Task: estimate the DFT (PBEsol) result for B diffusing interstitially in zircon (ZrSiO4) (path: the lowest for long-range travel along one line, charge +3) (remark: not checked against measurements).
Answer: barrier height for migration 0.55 eV, volume of migration, defined as +∂Em/∂p 1.7 Å³, dE_m/dε for in-plane biaxial strain, (001) plane (ε > 0 in tension) -48 meV/%, smallest signed change in migration barrier per unit tensile strain over all orientations, uniaxial stress along [100] -31 meV/% and upper limit over orientations of the slope of hopping barrier versus tensile strain, uniaxial loading along [100] -14 meV/%

Task: estimate the r2SCAN meta-GGA result for Ru diffusion via vacancies in TiC (Fm-3m) (Ti-site substitutional–vacancy pair, vacancy also on the Ti site) (remark: not checked against measurements; an upper bound; a lower path may be missing; activation energies built on it missed their lab check).
Answer: migration barrier in all three dimensions 5.16 eV and highest transition-state energy among the impurity hops, referenced to the ground-state impurity–vacancy complex 5.05 eV

Q: What does DFT (PBEsol) give for C diffusing interstitially in monoclinic ZrO2 (P2_1/c) (path: the lowest for long-range travel within one plane, charge -2) (remark: not checked against measurements)?
A: The barrier height for migration is 1.91 eV, the volume of migration, defined as +∂Em/∂p is -3.1 Å³, the dE_m/dε for in-plane biaxial strain, (001) plane (ε > 0 in tension) is -138 meV/% and the slope of the hopping barrier versus tensile strain for uniaxial loading along [100] is -25 meV/%.

Task: estimate the RPBE result for Si_Ni-V_Ni pair in Ni3Si (Pm-3m) (remark: the same calculation in r2SCAN missed its lab check on diffusion in compounds; uses lower magnetic states in which it wasn't relaxed).
Answer: barrier height for migration 0.95 eV and activation energy for diffusion (formation + migration), stoichiometric crystal at 300 °C 3.19 eV

Task: estimate the PBEsol on r2SCAN geometries result for Si migration by the interstitial mechanism in TaN (P-6m2) (remark: not checked against measurements).
Answer: Em in the (001) plane 2.55 eV, upper bound on the migration barrier for three-dimensional diffusion 4.41 eV, dissolution energy of Si at the rate-limiting saddle point (reference: bulk silicon) 11.23 eV, energy cost of the true interstitial over the most stable form, where it replaces a host atom on its site 1.27 eV and migration barrier for purely interstitial diffusion, without occupying a host lattice site 1.28 eV

Q: What does RPBE give for Pd on Al's site paired with one Al vacancy in Pd2Al3 (P-3m1) (remark: the same calculation in r2SCAN missed its lab check on diffusion in compounds; its lowest form is 2 × Al vacancy plus Pd interstitial; a lower path may exist)?
A: The migration barrier perpendicular to the c axis is 1.10 eV, the basal-plane diffusion activation energy Q, E_f + Em, stoichiometric composition at 300 °C is 4.63 eV, the migration energy in the basal plane, referenced to the lowest-energy metastable state on the migration path is 0.79 eV, the transition-state energy for basal-plane migration, referenced to the unreconstructed defect is 0.79 eV, the activation energy for migration along [001] is 1.11 eV and the defect formation energy plus migration barrier along the c axis, stoichiometric crystal at 300 °C is 4.64 eV.

Q: What does RPBE on r2SCAN geometries give for Hf diffusion via vacancies in TiAl3 (I4/mmm) (Al-site substitutional–vacancy pair, vacancy also on the Al site) (remark: not checked against measurements; an upper bound; activation energies built on it missed their lab check)?
A: The Em in the (001) plane is 1.58 eV, the upper bound on the migration barrier for three-dimensional diffusion is 2.13 eV and the highest transition-state energy among the impurity hops, referenced to the ground-state impurity–vacancy complex is 0.79 eV.

Task: estimate the DFT (PBEsol) result for K diffusing interstitially in β-Si3N4 (path: the lowest for long-range travel along one line, charge +1) (remark: not checked against measurements).
Answer: barrier height for migration 0.10 eV, volume of migration, defined as +∂Em/∂p 0.1 Å³, dE_m/dε for in-plane biaxial strain, (001) plane (ε > 0 in tension) -14 meV/% and slope of the hopping barrier versus tensile strain for uniaxial loading along [100] -4 meV/%

Q: What does r2SCAN meta-GGA give for Au diffusing interstitially in Ti2N (P4_2/mnm) (remark: not checked against measurements)?
A: The activation energy for migration in the [001] direction is 0.56 eV, the migration barrier in all three dimensions is 2.15 eV and the dissolution energy of Au at the rate-limiting saddle point (reference: bulk gold) is 5.43 eV.

Q: What does DFT (PBEsol) give for the Al vacancy on Al/Ti-terminated L10 TiAl(101) (ideal cut) (remark: the same calculation in r2SCAN missed its lab check on pure metals' adatoms; its lowest form is Ti vacancy plus Ti on Al's site; a lower path may exist; may include the magnetism of the slab's underside; uses lower magnetic states in which it wasn't relaxed)?
A: The migration energy barrier in the [010] direction is 1.07 eV, the E_f + Em, diffusion ∥ [010], stoichiometric, 300 °C is 2.38 eV, the migration energy barrier Em along [010] with respect to the path's lowest metastable configuration is 0.87 eV, the diffusion barrier Em perpendicular to [010] is 3.08 eV, the Ea of diffusion ⊥ [010], formation energy included, stoichiometric crystal at 300 °C is 4.39 eV and the saddle-point energy for migration across [010] relative to the path's lowest metastable state is 2.88 eV.

Task: estimate the optB86b-vdW on r2SCAN geometries result for Mn diffusing interstitially in Ta (Im-3m) (remark: not checked against measurements; a lower path may be missing; activation energies built on it missed their lab check).
Answer: migration barrier in all three dimensions 0.25 eV

Task: estimate the DFT (PBEsol) result for atomic silicon adsorbed on the Si-terminated (021) surface of TiSi2 in the C49 structure (without surface reconstruction) (remark: the same calculation in r2SCAN missed its lab check on pure metals' adatoms; another, rearranged cut of this plane is lower; this ideal face wouldn't be stable in equilibrium).
Answer: migration energy barrier in the [100] direction 0.24 eV and migration energy barrier Em along [100] with respect to the path's lowest metastable configuration 0.12 eV